Q: What does PBEsol ΔSCF on r²SCAN+rVV10 geometries give for a surface Ga atom (bonded to H and 3 O; level with the adsorbate-free surface's top heavy atom) beside reacted trisilylamine (split into H8NSi3 (on Ga and O) and H (on Ga)) on bare (010) β-Ga₂O₃ (surface coverage 0.73 nm⁻²) (remark: its lab check passed, but had no case like this; the surface is metastable, as it has a lower form; other products may be lower)?
A: The Ga 2p3/2 BE shift from the substrate signal is 0.18 eV.

Task: estimate the r²SCAN ΔSCF on r²SCAN+rVV10 geometries result for a surface Ga atom (bonded to 3 N, and to C of the adsorbate; 0.1 Å above the adsorbate-free surface's top heavy atom) beside reacted AlMe2(OiPr) (split into C4H10AlO (on Ga and N) and CH3 (on Ga)) on bare GaN(101̄0) surface (surface coverage 1.01 nm⁻²) (remark: its lab check passed, but had no case like this; other products may be lower).
Answer: Ga 2p3/2 BE shift from the substrate signal -0.05 eV, initial-state contribution to the Ga 2p3/2 core-level shift relative to the substrate peak -0.17 eV and final-state relaxation term in BE(Ga 2p3/2) − BE(substrate Ga 2p3/2) 0.12 eV

Q: What does HSE06 ΔSCF on r²SCAN+rVV10 geometries give for a surface Ga atom (bonded to 3 As, and to C of the adsorbate; 0.5 Å below the adsorbate-free surface's top heavy atom) beside intact adsorbed CO on bare GaAs(110) (coverage 0.74 per nm²) (remark: its lab check passed, but had no case like this)?
A: The Ga 2p3/2 BE shift from the substrate signal is 0.31 eV.

Task: estimate the r²SCAN ΔSCF on r²SCAN+rVV10 geometries result for a surface Ga atom (bonded to 3 As, and to O of the adsorbate; 0.4 Å below the adsorbate-free surface's top heavy atom) beside reacted H2O2 (split into OH (on As) and OH (on Ga)) on bare In₀.₅Ga₀.₅As(110) surface (surface coverage 0.69 nm⁻²) (remark: its lab check passed, but had no case like this; the alloy is an ordered stand-in; other products may be lower).
Answer: Ga 2p3/2 BE shift from the substrate signal -0.46 eV, initial-state contribution to the Ga 2p3/2 core-level shift relative to the substrate peak -0.88 eV and final-state relaxation term in BE(Ga 2p3/2) − BE(substrate Ga 2p3/2) 0.42 eV

Task: estimate the HSE06 ΔSCF on r²SCAN+rVV10 geometries result for a Ga atom (in C2H6Ga; bonded to 2 C, and to Si of the surface) of the adsorbed product of the step Si-H* + GaMe3 → Si-GaMe2* + CH4 on H-terminated Si₀.₅Ge₀.₅(100)-(2×1) (one H per dimer atom) (surface coverage 0.82 nm⁻²) (remark: not checked against measurements; one random arrangement of the alloy; the product may have lower forms).
Answer: Ga 2p3/2 core-level shift with respect to Ga bound to 3 C in gaseous Ga(CH3)3 -1.40 eV